* SrSi(BO3)2 (R-3): PBE average volume per atom 10.5 Å³/atom
* CsNaS (P4/nmm): r²SCAN+rVV10 bulk modulus K 25 GPa